a-Al2O3 at 7.2 OH nm⁻² with surface-bound O-Co(CO)2* from the CpCo(CO)2 + O-H* ligand-exchange step with cyclopentadiene elimination, reaction Co(CO)2* + H2 → Co(CO)(H2)* + CO (with the co-reactant's H-H bond parted), 1.11 nm² cell
functional: r²SCAN+rVV10
remark: one patch of a glass that a learned potential made; the saddle covers only an earlier part of the step; the slab has a lower form
Co–H separation at the saddle point for the bond that forms: 1.47 angstrom
Co–C separation at the saddle point for the bond that breaks: 1.80 angstrom
lower bound on the imaginary frequency of the transition state: 578 cm^-1
ΔE_ZPE of the transition state with respect to the isolated reactants: 0.10 eV